- Cu1 Fe2 Ge1 (P-3m1, trigonal): DFT (r2SCAN) formation energy 0.0 eV per atom
- iron trifluoride (FeF3) (C2, monoclinic): r2SCAN+U formation energy -2.6 eV per atom [experiment: FeF3 (trigonal, R-3c): formation enthalpy = -1042 kJ/mol]